crystal, symmetry, theory, maximum on-site magnetic moment [μB], saturation magnetisation μ_0M_s [T], min(E_non-FM) − E_FM [meV per magnetic atom]
Cr2VSe4 (chromium vanadium selenide), C2/m, DFT (r2SCAN), 2.80, 0.00, -35